First-principles data

SrLaIn(10-10) [P63/mmc, #194], 9.7 Å film / LDA / WF 3.40 eV
PH4I [P4/nmm], sheet, 3 layers / r2SCAN+D3(BJ) / electron affinity (EA) 3.41 eV
Au7AgGa2Sb2 [I4/mmm], neutral C interstitial, 24-atom cell / r2SCAN+SOC / density of electronic states g(E) within roughly 0.4 eV on either side of the Fermi level 0.358 states/eV per atom
Zr12PdIn3 [P4/mmm, #123] / PET-OMat-S (machine-learned potential) / Hill shear modulus 31.14 GPa / isotropic Young's modulus in the Voigt–Reuss–Hill (VRH) scheme 83.91 GPa / c11 124.3 GPa / c12 74.59 GPa / c13 75.47 GPa / c33 124.1 GPa
Mg6In2N [P4/mmm, #123] / r2SCAN / density of electronic states g(E) within roughly 0.4 eV on either side of the Fermi level 0.294 states/eV per atom
LaPtGeSi [P21/m, #11], Pb_Ge defect, 1 in 8 / r2SCAN / density of electronic states g(E) within roughly 0.4 eV on either side of the Fermi level 0.341 states/eV per atom
Ca3Ag2Zn(101) [P4/mmm, #123], 10.3 Å film / PBEsol / surface energy per unit area 0.87 J/m²
anti-CdI2-type ditantalum carbide, Na_Ta defect, 1 in 18 / PET-OMat-S (machine-learned potential) / energy of substitution 3.75 eV
1T-NbSe2 [P-3m1], Ni substituting for Nb, 25% Ni / r2SCAN-L / density of electronic states g(E) within roughly 0.4 eV on either side of the Fermi level 0.593 states/eV per atom
K2VCl3F(010) [Immm, #71], 9.8 Å film / r2SCAN (remark: not the ground state) / net spin moment 0.43 μB/atom
alpha-tin(II) oxide, Mo_Sn defect, 1 in 16 / r2SCAN (remark: doubtful: differences from other cells or methods may come from unequal k-meshes, smearings or other settings) / maximum spin magnetic moment on a single atom 2.094 μB
wolframite-type scandium orthotantalate [P2/c, #13], Hf_Ta defect, 1 in 4 / r2SCAN / lattice parameter along the a axis 4.834 Å / lattice parameter b 5.702 Å / cell length c 5.155 Å / average bond length at the dopant site (6 nearest neighbors) 2.087 Å / atomic volume change ΔΩ/Ω0 1.657 %
Ca2RuRhO6 [C2/m] / PBEsol / net spin moment 0.03 μB/atom
Zn7S3Se4 [Imm2, #44] / PBEsol / electron effective mass 0.12 m_0
RuI3 (ruthenium triiodide), Co_Ru defect in a sheet, 1 in 8 / LDA (remark: doubtful) / net μ_spin per cell 0.002 μB / maximum spin magnetic moment on a single atom 0.005 μB
ZnMn3O7 [R-3, #148], Mn_i× defect, 44-atom cell / r2SCAN (remark: not the ground state) / calculated widest gap in the density of states around EF 1.144 eV / calculated highest occupied to lowest unoccupied eigenvalue gap 0.000 eV
Ba3MgGe2(010) [Ibam, #72], 7.7 Å film / HSE12+SOC / VBM depth below vacuum 2.01 eV
CuBC4N4 (copper(I) tetracyanoborate) [P-43m, #215], Hg_Cu defect, 1 in 4 / TASK / net μ_spin per cell 0.996 μB / maximum spin magnetic moment on a single atom 0.515 μB
Zr2NbIn [P4/mmm] / PET-OMAD-S (machine-learned potential) / c44 45.35 GPa / Poisson's ratio from the Hill-averaged bulk and shear moduli 0.377 / longitudinal wave speed cL in a polycrystal 4.204 km/s / transverse sound velocity vt of the polycrystalline aggregate 1.868 km/s / θD from elastic constants 228.8 K
TiNbSi2As2 [P4mm, #99], vanadium incorporated on the Ti sublattice, 1 in 4 / AM05 / density of electronic states g(E) within roughly 0.4 eV on either side of the Fermi level 0.304 states/eV per atom
MoPd2 [I4/mmm], neutral Mo vacancy, 27-atom cell, Pd-rich / PBEsol / formation energy E_f 1.71 eV
Co2C (dicobalt carbide) [Pnnm, #58], Sn_Co defect, 1 in 16 / HSE06 (remark: doubtful: it relaxed to a cell whose proportions differ from the given one's by over 8%) / density of electronic states g(E) within roughly 0.4 eV on either side of the Fermi level 0.413 states/eV per atom
Zr2Sn3S7Se3 [Cm, #8] / rVV10 / direction-averaged hole mass mh (harmonic mean) 0.720 m_0 / Hill shear modulus 18.56 GPa / isotropic Young's modulus in the Voigt–Reuss–Hill (VRH) scheme 47.18 GPa / Poisson's ratio from the Hill-averaged bulk and shear moduli 0.271
BaSiF6 (barium silicofluoride) [R-3m, #166] / r2SCAN+SOC (remark: doubtful: it includes the strain energy of another functional's geometry) / formation energy -3.84 eV per atom [experiment: formation enthalpy = -705.6 kcal/mol (298 K)]